Calculated properties

Ni2Al3 (P-3m1, No. 164), O(i) center, displacing one Ni atom from its lattice site; DFT (r2SCAN); distance from the O defect atom to the nearest Ni site of the perfect lattice: 1.36 Å